Simulation summary

4H-carborundum [#186], Mg(Si)–B(Si), both defects at cubic (k) sites of the Si sublattice, net magnetic moment 1 μB at q = -2 and 0 μB at q = -3, not the lowest-energy form but a metastable one at q = -3 by HISS + one-dimensional multiphonon theory with HSE06 coupling (remark: the pair isn't bound at some charges; such values missed their lab check badly, and real capture can be far faster) => direct multiphonon capture cross-section at 300 K (electron capture at charge -2) 5.2e-21 cm²